Simulation summary

crystal & space group & system & functional & remark & result \\
\hline
H-covered Si(110) (one H on each first-layer Si) after incorporating 0.8 HF units per nm² of surface & - & recoil ejection of H from the surface, one trajectory with 4.007 eV imparted along the outward normal to H lying 1.14 Å below the uppermost atom and held to the surface by 1 H-Si bond, 1.25 nm² surface cell at 0 K & r2SCAN molecular dynamics & - & potential energy gain after 1.98 fs 0.49 eV; potential energy gain after 4.24 fs 1.73 eV; potential energy gain after 7.33 fs 3.00 eV; potential energy gain after 12.41 fs 3.52 eV; potential energy gain after 20.51 fs 3.69 eV; potential energy gain after 31.01 fs 3.79 eV \\
splitting of chemisorbed CH$_{3}$CH$_{2}$CH$_{2}$CH$_{2}$ into adsorbed CH$_{3}$CH$_{2}$CH$_{2}$CH and a hydrogen adatom on Al-terminated Ni$_{2}$Al$_{3}$(10$\bar{1}$1) & - & - & harmonic transition-state theory on r2SCAN+rVV10//rev-vdW-DF2 & the same calculation in rev-vdW-DF2 missed its lab check on barriers & 200 °C forward rate constant, log10(k/s⁻¹) -1.4; 300 °C forward rate constant, log10(k/s⁻¹) 1.1; 400 °C forward rate constant, log10(k/s⁻¹) 2.9; log10(k$_{rev}$/s⁻¹) at 300 °C, per site at unit coverages 0.4 \\
SiMe3Cl adsorbed on fluorinated bixbyite Y2O3(111), with 9.3 F per nm² & - & coverage 0.52 per nm², intact & r2SCAN+rVV10 & one of several forms of this termination; at best metastable, as a reacted form is lower in r2SCAN+rVV10 & deformation energy of the surface 0.08 eV; energy cost of distorting the adsorbate from its free geometry to its adsorbed geometry 0.09 eV; ΔE$_{int}$ of the deformed adsorbate and slab -0.79 eV; nonlocal dispersion contribution to the adsorption energy -0.31 eV \\
α-Al$_{2}$O$_{3}$ & - & substitutional W on the Al site, net spin moment: 3 μB for charge 0, 2 μB for charge -1 & r2SCAN & a lower state was found; such energies were too low in their lab check & vertical absorption energy for exciting an electron from the defect at charge -1 to the conduction band 2.30 eV; vertical PL energy, valence band hole captured by the defect at q = -1 4.85 eV \\
intermediate of the gas-phase ligand exchange Rh(EtCp)(cod) + AlCl3 → Rh(cod)Cl + Al(EtCp)Cl2 & - & singlet, with both the old and the new bonds; cod: 1,5-cyclooctadiene & r2SCAN-D4//ωB97X-D3(BJ) & not checked against measurements & enthalpy relative to the separated reactants at 298 K -48.7 kJ/mol \\
β-Si$_{3}$N$_{4}$(0001) with 6.0 × 10¹⁴ NH$_{2}$/cm² and 6.0 × 10¹⁴ NH/cm² & - & etch step (*N)2(*NH)Si(OH) + HCl(g) → (*N)2(*NH)SiCl + H2O(g) (HCl replacing OH), 1.50 nm² surface cell & transition-state theory on HSE06-D3(BJ)//r2SCAN+rVV10 with a CCSD(T) cluster correction & r2SCAN+rVV10 missed its lab check on barriers; a higher saddle may lie on the way & decadic logarithm of the barrier-crossing frequency per vacant site in s⁻¹ from the gas at 1 Torr and 250 °C -14.4; decadic logarithm of the barrier-crossing frequency per vacant site in s⁻¹ from the gas at 1 Torr and 600 °C -7.5 \\
amorphous In-Ga oxide (In:Ga = 3:1) & - & O atom (bonded to 4 In; 3.80 Å from the defect) at interstitial H (charge +1; as a hydroxyl; nearest metals In at 2.4 Å, In at 2.6 Å, In at 2.6 Å, In at 2.8 Å and In at 2.9 Å) & HSE06 on r2SCAN geometries & such values missed their lab check; a learned potential made the glass & oxygen-17 quadrupolar coupling C_Q 1.76 MHz \\
W & Im-3m & randomly placed Hf atoms on W sites, 3.0 per 100 lattice sites & PBEsol & - & density 19.5 g/cc; volume change relative to the perfect crystal with the same number of lattice sites (uncertainty at least 0.5 percentage points) 0.6 % \\
C54-type TiSi$_{2}$(001), clean and reconstructed, after N adsorption at 0.6 nm⁻² & - & reaction 1/2 N2(g) → N(surface), 1.57 nm² surface cell & r2SCAN+rVV10 & not checked against measurements; a rebuilt layer, which a real surface needn't reach & average ΔE of reaction over the coverage range from zero to the present coverage -1.76 eV \\
α-cristobalite SiO$_{2}$(101) with a single-silanol density of 4.9 nm⁻² & - & loss peak (mostly the O-H stretch of weakly hydrogen-bonded OH bonded to Si) in the infrared difference spectrum (after less before, reacting groups only, field normal to the surface, 20 cm-1 line width) of the step O-SiMe3* + SiCl4 → O-SiCl3* + SiMe3Cl (earlier: SiMe3(NMe2) binds at O-H and loses NMe2 as HNMe2), cell area 1.6 nm² & r2SCAN+rVV10 & not checked against measurements; the product may have lower forms & per-cell reduction in infrared intensity I$_{IR}$, from peak height as a single-line equivalent 15 km/mol \\
transition state of the gas-phase protolysis Mo((CH3)3CN)2Cl2 + HI → Mo((CH3)3CN)2ClI + HCl & - & reaction path with spin multiplicity 1 & ωB97X-D3(BJ) & - & imag. freq. (abs. value) 468 cm⁻¹; sum of Hirshfeld charges on the atoms of the first reactant -0.01 e \\
the aqueous cleavage of the Si-N bond of SiF3-NHBH2 (a cluster model of SiBN) by water & - & 3 further explicit waters, in pure water, an alternative to the lowest path found, associative path & ωB97M-V/SMD//B3LYP-D4 & this method missed its lab check; rough, as a constrained structure stands in for a saddle; a structure keeps a stray imaginary mode; ωB97M-V's Si-N barriers are far below those from measured etch rates & largest free energy barrier at 25 °C measured from the reactants or any preceding minimum 52.0 kJ/mol \\
amorphous Ga-Zn oxide (Ga:Zn = 2:1) & - & O atom (bonded to 2 Ga and 1 Zn at 1.83 to 1.98 Å) (the higher in coupling of 2 such), defect-free, quenched sample 8 & LAK on r2SCAN geometries & such values missed their lab check; a learned potential made the glass & oxygen-17 quadrupolar coupling C_Q 5.13 MHz \\
Pt$_{2}$Si & I4/mmm, no. 139 & free-standing 2.96 nm thick (101) film, 27 atomic layers thick, Pt surface and Si subsurface layers 0.82 Å apart on each side before relaxation, [010] transport at 300 K, resolved by projection onto atom-centered spheres & r2SCAN & - & relative contribution of atomic layer 1 from the top (platinum) to the ballistic conductance 5.9 %; relative contribution of atomic layer 2 from the top (silicon) to the ballistic conductance 1.2 %; relative contribution of atomic layer 3 from the top (platinum) to the ballistic conductance 5.3 %; relative contribution of atomic layer 4 from the top (platinum) to the ballistic conductance 5.0 %; relative contribution of atomic layer 5 from the top (silicon) to the ballistic conductance 0.9 %; relative contribution of atomic layer 6 from the top (platinum) to the ballistic conductance 5.1 % \\
wurtzite AlN & P63mc & Hf on Al's site next to a vacancy of N, charge 0, spin 1, about Cs symmetry, nucleus: N with 4 Al at 1.87 to 1.91 Å, 3.57 Å from the atom with the most spin, mean of 2 alike & DD-PBE0 on HSE06 geometries & - & a$_{iso}$(¹⁴N) 10.1 MHz; ¹⁴N dipolar HFCC A$_{dip}$ (A∥ = A$_{iso}$ + 2A_dip) 1.30 MHz; quadrupolar coupling constant C$_{Q}$ for nitrogen-14 -0.17 MHz; net unpaired spin inside the atomic Voronoi polyhedron 0.059 electrons \\
NbC & Fm-3m & Mn on Nb's site & PBEsol on r2SCAN geometries & not checked against measurements; the ideal crystal is unstable in this method & dissolution energy of Mn with elemental bulk Mn and Nb as reference states 2.58 eV \\
reaction MoO2(acac)2* → MoO2(CH3C(O)CHC(CH2)O)(acac)* + H* on Mo(321) precovered with 5.4 Si per nm² & - & 1.67 nm² cell, acac: acetylacetonate & optB88-vdW//rev-vdW-DF2 & the same calculation in rev-vdW-DF2 missed its lab check on clean surfaces' barriers & forward activation barrier from the adsorbed reactant 0.69 eV; transition-state level on the energy profile, with the gas-phase reactant as zero -3.41 eV \\
amorphous indium gallium oxide with an atomic In:Ga ratio of 1:1 & - & Ga atom (neighbours O at 1.89, 1.90, 1.92 and 1.92 Å; H at 1.74 Å; nearest metal In at 2.97 Å; 1.74 Å from the defect) at interstitial H (charge -1; as H on metal; nearest metals Ga at 1.7 Å, In at 1.9 Å, Ga at 2.9 Å, Ga at 3.0 Å and In at 3.5 Å) & HSE06 ΔSCF on r2SCAN geometries & not checked against measurements; a learned potential made the glass; usually not the lowest form at this charge; without the cell's charged background, about 0.2 eV higher per unit of positive charge & core-electron binding energy shift ΔCEBE of Ga 2p from the Ga mean in the defect-free film -0.67 eV \\
Ru2Al3 & I4/mmm & P trapped at a vacancy of Ru, P next to 4 Ru and 5 Al, one Al atom moved from its own site to a site of Ru, including the vacancy's formation, P taken from PH3 with release of H2, removed Ru referred to the pure element & r2SCAN & not checked against measurements & E$_{sol}$ (no ZPE) 0.89 eV; E$_{sol}$ (with ZPE) 0.71 eV \\
solid Ti(C4H10Se)2Cl4 (C4H10Se has SMILES CC[Se]CC) & - & P21/c molecular crystal with 4 formula units in the primitive unit cell & rev-vdW-DF2 & this method missed its lab check on differences between like compounds & ZPE(gas) − ZPE(crystal) -1.3 kJ/mol \\
OH on monoclinic ZrO$_{2}$(001) after fluorination to 7.5 bridging F per square nanometre & - & associative (non-dissociative) adsorption at 0.93 nm⁻² & HSE06-D3//r2SCAN+rVV10 & not checked against measurements & adsorption energy E$_{ads}$ (negative = exothermic) -1.01 eV \\
Nb$_{3}$Al & Pm$\bar{3}$n, no. 223 & free-standing 0.59 nm diameter [100] nanowire, one 8-atom Al$_{2}$Nb$_{6}$ unit per period, alternative magnetic configuration with atomic moments totaling 0.26 μB, the largest 0.28 μB & r2SCAN & not checked against measurements; magnetic here, unlike the bulk, perhaps spuriously; functionals differ widely on its moments; another spin state competes & Sharvin conductance per unit area for current along the wire axis at 300 K 0.893 ×10¹⁵ S/m² \\
bare Al(111) surface & - & surface Al atom (bonded to 6 Al, and to Cl of the adsorbate; 0.3 Å above the adsorbate-free surface's top heavy atom) beside the adsorbed product of the step SiH2Cl* → SiH2* + Cl* (earlier: SiH2Cl2 dissociates at its bond to Cl), areal coverage of 0.91 per square nanometer & r2SCAN on r2SCAN+rVV10 geometries & the product may have lower forms & ground-state q$_{Bader}$(Al) 0.79 e; Al Bader charge (core-hole state, incl. hole charge) -0.48 e \\
beta-Ga$_{2}$O$_{3}$ & C2/m, no. 12 & Ga vacancy complexed with substitutional S on the O site, Ga site: 4-fold O coordination, mean distance 1.84 Å, O site: 3-fold Ga coordination, mean distance 1.87 Å, net moment 1 μB (q = +2) and 0 μB (q = +1), metastable geometry for q = +1 & DD-r2SCAN & it has rearranged away from the named sites; one charge is never the lowest (negative U); the same atoms are lower as another defect & trap level E$_{t}$ − E$_{v}$ (+2/+1) 3.85 eV; trap depth E$_{c}$ − E$_{t}$ (+2/+1) 1.69 eV \\
gas-phase ion-pair formation e⁻ + ScH(iPr)2 → ScH(iPr)⁺ + iPr⁻ + e⁻ & - & - & r2SCAN-D4//ωB97X-D3(BJ) & not checked against measurements & E$_{th}$ (thermochemical, 0 K) 8.56 eV \\
Ti$_{3}$AlC(001)/amorphous HfO$_{2}$/Ti$_{3}$AlC(001) & - & O atom (bonded to 1 Ti at 2.00 Å and 2 Hf at 2.00 to 2.04 Å; 4.1 Å from the defect's centre; 2.0 Å into the amorphous HfO2 from the electrode's outer plane) at a C vacancy (2.0 Å into the electrode from the electrode's outer plane) in a stack & LAK ΔSCF on r2SCAN geometries & atoms' shifts narrowly missed their lab check; one small model of the interface; the stack's own moments are left out; the shift's zero is unsure by a few tenths of an eV & O 1s core-level shift relative to the mean binding energy 3 to 5.5 Å from the metal in defect-free amorphous HfO$_{2}$ -0.65 eV \\
amorphous mixed oxide of indium, gallium and zinc in the atomic proportions 2:1:3 & - & In atom (bonded to 5 O; 2.33 Å from the defect) at an O vacancy (charge +2; the missing O was bonded to 2 In and 1 Zn; nearest metals Zn at 2.3 Å, In at 2.3 Å, In at 2.8 Å, In at 3.1 Å and In at 3.2 Å) & LAK on r2SCAN geometries & such values missed their lab check, which had only other elements; a learned potential made the glass; the sign means little, as η is near 1 & QCC C_Q for In-115 -193 MHz \\
phosphorus–oxygen bond rupture in a cluster model of P2O5–SiO2 glass, PO(OH)$_{2}$-OPO(OH)$_{2}$, on reaction with the HF$_{2}$⁻ anion in aqueous media & - & 3 additional explicit water molecules, 1 M etchant, associative mechanism & ωB97M-V/SMD//B3LYP-D4 & this method missed its lab check & G(first intermediate, adduct) − G(separated reactants) at 25 °C 9.9 kJ/mol \\
Ruddlesden-Popper Ca4Hf3O10 & - & (001) film at 0% biaxial strain, space group P21/c, the ideal Ruddlesden-Popper cell's axes a ≤ b & r2SCAN+rVV10 & this method missed its lab check; the Ruddlesden-Popper cell can't hold tilts that may lower it; r2SCAN+rVV10 missed a lab check of how strain shifts anatase's soft mode & soft-mode wavenumber along a 179 cm⁻¹; soft-mode wavenumber along b 179 cm⁻¹; soft-mode frequency ω$_{s}$ in the c direction 129 cm⁻¹; relative weight of the soft mode in the phonon part of the permittivity (E ∥ a) 0.14; fraction of the b-axis ionic permittivity due to the soft mode 0.14; c-axis soft-mode contribution normalized to the c-axis ionic dielectric constant 0.12 \\
isolated Ni adatom on Re(0001) at an A step (square microfacet) & - & - & transition-state theory on RPBE with r2SCAN+rVV10's prefactor & the same calculation in r2SCAN+rVV10 missed its lab check on barriers & per-path rate constant for interlayer hopping down the step at 25 °C 2600 s⁻¹; per-path rate constant for interlayer hopping down the step at 100 °C 180000 s⁻¹; per-path rate constant for interlayer hopping down the step at 250 °C 2.3e+07 s⁻¹; per-path rate constant for interlayer hopping down the step at 400 °C 3.3e+08 s⁻¹ \\
As vacancy near the interface of In$_{0.5}$Al$_{0.5}$As strained in-plane to the In$_{0.5}$Ga$_{0.5}$As(001) lattice & - & z = 9.5 Å into In$_{0.5}$Ga$_{0.5}$As, with z = 0 at interface 2, site surrounded by 2 Ga and 2 In nearest neighbours & HSE06 & one site in one model; one charge is only metastable; this method missed its lab check & thermodynamic charge transition level ε(+3/+1) referenced to the In$_{0.5}$Ga$_{0.5}$As valence band maximum -0.28 eV; E$_{CBM}$(In$_{0.5}$Ga$_{0.5}$As) − ε(+3/+1) 0.80 eV; thermodynamic charge transition level ε(+3/+1) referenced to the In$_{0.5}$Al$_{0.5}$As valence band maximum -0.06 eV; E$_{CBM}$(In$_{0.5}$Al$_{0.5}$As) − ε(+3/+1) 1.39 eV; thermodynamic charge transition level ε(+2/+1) referenced to the In$_{0.5}$Ga$_{0.5}$As valence band maximum -0.57 eV; E$_{CBM}$(In$_{0.5}$Ga$_{0.5}$As) − ε(+2/+1) 1.09 eV \\
Pd$_{2}$Si & P$\bar{6}$2m, no. 189 & vacancy-mediated Ir diffusion, on the Pd sublattice, in a pair with one Pd vacancy & optB86b-vdW on r2SCAN geometries & the same calculation in r2SCAN missed its lab check & diffusion activation energy at constant vacancy concentration 1.24 eV \\